Computed values

interstitial O near the interface of HfO2/SiO2 on Si(110), 0.4 Å into the Si from interface 1, the upper (110) face of Si against SiO2, bonded to 2 Si at charge 0, Fermi level at the VBM of Si, against O2 molecules by hybrid DFT (HSE06) (remark: one site in one model; not checked against measurements) -> formation energy (charge 0) -3.66 eV
indium gallium oxide (amorphous, 1 In per 1 Ga), In atom (bonded to 5 O; 3.79 Å from the defect) at interstitial H (charge -1; as H on metal; nearest metals Ga at 1.5 Å, Ga at 1.7 Å, Ga at 2.9 Å, In at 3.0 Å and In at 3.3 Å) by DFT (r2SCAN) (remark: not checked against measurements; a learned potential made the glass; usually not the lowest form at this charge; without the cell's charged background, about 0.2 eV higher per unit of positive charge; with the core hole its sign may differ) -> initial-state In 1s binding-energy shift (relative to its element's mean in the defect-free film) 0.36 eV, initial-state In 1s binding-energy shift (relative to the same atom without the defect) -0.01 eV
amorphous Al2O3 on amorphous In3GaZn2O8, O atom (bonded to 3 Al at 1.83 to 2.13 Å and 1 In at 2.36 Å; 2.3 Å from the defect's centre; 2.0 Å into the amorphous Al2O3 from the interface) at an O vacancy (charge 0; 1.2 Å into the amorphous Al2O3 from the interface) in a stack by r2SCAN ΔSCF on HSE06 geometries (remark: atoms' shifts narrowly missed their lab check; one small model of the interface) -> core-level O 1s binding-energy shift (relative to the mean line inside the amorphous Al2O3 without the defect) 0.28 eV
monoclinic zirconia [P2_1/c], Ga_Zr–Sc_Zr pair, charge -1, spin 1/2, about C1 symmetry, nucleus: Ga with 6 O at 1.92 to 2.11 Å, part of the defect, 2.11 Å from the atom with the most spin by hybrid DFT (HSE06) (remark: this charge is never the stable one; the isotropic part lacks core polarization) -> isotropic ⁶⁹Ga hyperfine coupling a -53.2 MHz, axial ⁶⁹Ga hyperfine coupling b (A∥ = a + 2b) -0.92 MHz
clean Ir(111), C atom (bonded to N and 3 C) of intact adsorbed Ta(NtBu)(NEt2)3, adsorption density 0.63 nm⁻² by PBEsol ΔSCF on r2SCAN+rVV10 geometries (remark: its lab check passed, but had no case like this) -> core-level C 1s binding energy (from the Fermi level, calibrated to one measured line) 285.87 eV
clean Mo(110), band of the rock of CH3 bonded to Si (mixed with the rock of CH3 bonded to Mo and Si; the higher in wavenumber of 2 such; one mode per cell) at the reacting site before the step Cl* + SiMe3* → SiMe3Cl (earlier: SiMe3Cl dissociates at its bond to Cl), cell covering 1.1 square nanometres by rev-vdW-DF2 (remark: not checked against measurements) -> infrared intensity (per cell, field normal to the surface) 0.0 km/mol
loss of the acac ligand from gas-phase Mg(OH)(acac) to give Mg(OH), acac: acetylacetonato by CCSD(T)//ωB97X-D3(BJ) (remark: not checked against measurements) -> bond dissociation energy at 0 K 5.22 eV
monoclinic (P21/c) Hf0.5Zr0.5O2 with Pr on 12.5% of the cation sites and compensating vacancies on 3.12% of the O sites, stress-free, one quasi-random Hf14Zr14Pr4O62 cell by r2SCAN+rVV10 -> mean static permittivity (at fixed strain) 19.1, lowest principal static permittivity (at fixed strain) 16.3, middle principal static permittivity (at fixed strain) 19.7, highest principal static permittivity (at fixed strain) 21.2
amorphous In-Zn oxide (In:Zn = 1:5), Zn atom (bonded to 4 O; 3.76 Å from the defect) at an O vacancy holding one H (charge +1; as H on metal; the missing O was bonded to 2 In and 2 Zn; nearest metals Zn at 1.9 Å, In at 2.2 Å, In at 2.4 Å, Zn at 2.7 Å and Zn at 3.6 Å) by HSE06 on r2SCAN geometries (remark: such values missed their lab check; a learned potential made the glass) -> quadrupole coupling C_Q of ⁶⁷Zn 14.3 MHz
initially adsorbate-free p(2×2) asymmetric-dimer Si(100) slab with F added at an areal density of 16.9 nm⁻², one impact of a neutral 25 eV Ar atom, incident normal to the surface, aimed at a point 0.1 Å from the highest Si atom, on a line 1.43 Å from F 0.7 Å above the top and 1.53 Å from F 0.7 Å above the top, slab at 0 K, depths below the host's highest atom, with negative values above it by r2SCAN molecular dynamics (remark: one trajectory, not a mean) -> depth of the projectile (at 81.4 fs) -2.19 Å, depth of the projectile (at 111.3 fs) -2.79 Å
ditantalum silicide [I4/mcm], freestanding NW (wire axis ∥ [001], D = 0.64 nm), wire stoichiometry Ta6Si4, 10 atoms in the 1D unit cell, temperature 300 K, axial current flow by PBEsol + non-self-consistent spin-orbit coupling on rescaled r2SCAN geometries (remark: not checked against measurements; functionals differ widely on its moments; very sensitive to the Fermi level; run without spin, though it may be magnetic) -> ballistic conductance (Fermi level shifted by -0.2 eV) 0.896 G₀, ballistic conductance (Fermi level shifted by -0.1 eV) 1.85 G₀, ballistic conductance (Fermi level shifted by +0.1 eV) 1.01 G₀, ballistic conductance (Fermi level shifted by +0.2 eV) 1.15 G₀
interstitial O atom in the vicinity of the a-HfO2/a-In2O3 interface, at a depth of 1.0 Å in amorphous In2O3 from interface 1, first shell of 1 Hf + 2 In for defect charge +2 and 2 Hf + 2 In for -2 by DFT (r2SCAN) (remark: one site in one model; the defect moves or rebonds away from this site; not converged with the cell's size; its depth differs with its charge; the same calculation in HSE06 missed its lab check) -> effective correlation energy U (charge 0) 0.97 eV, effective correlation energy U (charge -1) -0.45 eV
reaction CH3C(CH2)C(CH3)CH3* → dmbd* + H* on Al/Ru-terminated RuAl(110), dmbd: 2,3-dimethylbutadiene by rev-vdW-DF2 -> C-H distance in the transition state (breaking bond) 1.35 Å, magnitude of the transition state's imaginary frequency (rigid slab) 341 cm-1, net Bader charge on the adsorbate in the transition state -0.39 e, zero-point correction to the forward barrier -0.07 eV
α-cristobalite SiO2(101) with a single-silanol density of 4.9 nm⁻², band of the O-H stretch of OH bonded to Hf (the 2nd highest in wavenumber of 3 such; one mode per cell) at the reacting site after the step O-Hf(C5H5)(OH)2* + H2O → O-Hf(OH)3* + CpH (earlier: HfCp(NMe2)3 binds at O-H and loses NMe2 as HNMe2, then H2O replaces the grafted group's NMe2 with OH, releasing HNMe2 (twice)), cell covering 1.6 square nanometres by DFT (PBEsol) (remark: not checked against measurements; the product may have lower forms) -> infrared intensity (per cell, field normal to the surface) 13 km/mol
ordered Hf0.5Zr0.5O2 [Pc], Ga_Hf–H_i pair, polar orthorhombic phase, Hf and Zr in alternate (001) planes, charge +1, spin 1/2, about C1 symmetry, nucleus: O with 1 Hf at 2.02 Å, 1 Zr at 2.14 Å and 1 O at 2.27 Å, with the most spin by hybrid DFT (HSE06) (remark: a lower, rearranged state exists) -> net p spin on the atom (in its PAW sphere) 0.492 electrons
4H-silicon carbide, Os_Si defect, 4H polytype, charge +2, spin 1, on the quasi-cubic site of Si, about C3v symmetry, nucleus: C with 4 Si at 1.88 to 1.92 Å, 3.1 Å from the atom with the most spin by PBEsol on HSE06 geometries -> isotropic ¹³C hyperfine coupling a -1.19 MHz, axial ¹³C hyperfine coupling b (A∥ = a + 2b) 0.39 MHz, net spin on the atom (in its Voronoi cell) -0.003 electrons